Within r2SCAN, AlCr4Si (P4/mmm) is found to have an average Bader charge of Cr of 0.00 e, an average Bader charge of Al of 0.57 e and an average Bader charge of Si of -0.58 e. Within HSE06, MnNp3Rb2S8 (R3m) is found to have a calculated energy band gap of 2.12 eV. Within r2SCAN, SrCaRhCu (Amm2) is found to have a K_0 of 40 GPa. Within r2SCAN, SbTi6Zn (P-6m2) is found to have an intraband plasma frequency of 1.91 eV, a root-mean-square Fermi velocity of 1.78 ×10⁵ m/s, a ρλ of 25.5 ×10⁻¹⁶ Ω m², a minimum plasma energy ħω_p of 1.40 eV, a maximum plasma frequency of 2.66 eV and an electrical resistivity times electron mean free path (ρ·λ) for transport along the best axis of 13.5 ×10⁻¹⁶ Ω m². Within r2SCAN, La2SiP4 (P21/m) is found to have a shear elastic modulus of 33.3 GPa, a Young modulus of 84.5 GPa, a Poisson's ratio of 0.27, a crystal density of 4.43 g/cc, a bulk modulus of 59.9 GPa and a universal anisotropy factor A_U of 0.51. Within r2SCAN+rVV10, H2NaPSe2 (C2/m) is found to have an electron effective mass parallel to the layers of 0.47 mₑ, a m_e* (DOS) of 0.92 mₑ, a conduction-band effective DOS at 300 K of 2.2e+19 cm⁻³, an energy distance from the lowest conduction band to the next of 1.17 eV, a hole effective mass of 1.1 mₑ and a hole mass m_h along the layers of 0.83 mₑ. Within r2SCAN+rVV10, C20H12AgN3O3 (P-1) is found to have a main component V_zz of the EFG tensor at Ag of -15.7 ×10²¹ V/m² and an asymmetry parameter of the electric field gradient at Ag of 0.73. Within r2SCAN, PtRh5Ti6 (Immm) is found to have a calculated band gap with SOC of 0.00 eV. Within r2SCAN, YZrRu2 (Fm-3m) is found to have an optical reflectivity R at 450 nm of 41 %, an optical reflectivity R at 550 nm of 46 %, an optical reflectivity R at 633 nm of 50 % and an optical reflectivity R at 650 nm of 51 %. ZrPd2Zn2 (C2/m) was studied in r2SCAN, where its width of the hyperbolic frequency range equals 0.00 eV and its mean imaginary part of the interband dielectric function from 800 to 2500 nm equals 30. Within r2SCAN, HfZn4 (Imma) is found to have a density of states at the Fermi energy of 0.41 per eV per atom. Within r2SCAN, palladium(IV) oxide (Pnnm) is found to have a volume of 10.4 Å3/atom. Within r2SCAN, RaY2Si2O7F2 (P-1) is found to have an enthalpy of formation of -3.64 eV per atom. In8RuY2 (P4/mmm) was studied in r2SCAN, where its enthalpy of formation equals -0.45 eV per atom. Ca2O6PtSc (P21/c) was studied in r2SCAN, where its volume equals 11.9 Å3/atom. Within r2SCAN, BaOP2Ti2 (P4/mmm) is found to have a 2p orbital population per O atom (occupied states) of 4.9 and a band center ε_2p − E_F of occupied O states of -6.57 eV. Within r2SCAN, TiMoSn4 (I4/mcm) is found to have an optical reflectivity R at 450 nm of 48 %, an optical reflectivity R at 550 nm of 48 %, an optical reflectivity R at 633 nm of 51 % and an optical reflectivity R at 650 nm of 51 %. Within r2SCAN, YScAg (I4mm) is found to have a shortest Sc–Ag bond length of 2.93 Å and a shortest Y–Ag bond length of 3.18 Å. Within r2SCAN, CdN3O6Rb (R3) is found to have a shortest N–O bond length of 1.24 Å, a shortest Cd–O bond length of 2.43 Å and a shortest Rb–O bond length of 3.05 Å. Within r2SCAN+rVV10, Ga2SeS (P-3m1) is found to have a hull distance of 11 meV atom⁻¹, an energy of cohesion of 3.67 eV per atom and a crystal density of 4.51 g/cc. BrClO2Sb2 (P4mm) was studied in r2SCAN with spin–orbit coupling, where its spin-orbit-induced spin splitting in the valence band equals 45 meV, its CB spin splitting equals 0.00 meV and its conduction-band spin-splitting coefficient α equals 0.07 eV Å. Within r2SCAN, ILuO6Sr (P-31c) is found to have a m_e* in the ab plane of 0.61 mₑ and an effective mass of electrons along the crystallographic c axis of 0.91 mₑ. Within r2SCAN, AuGa6Y (P4/mmm) is found to have a density of states at the Fermi energy of 0.19 per eV per atom. Ba2CuO6U (I4/mmm) was studied in r2SCAN, where its basal-plane hole effective mass equals 0.98 mₑ and its m_h* (∥ c) equals 35 mₑ.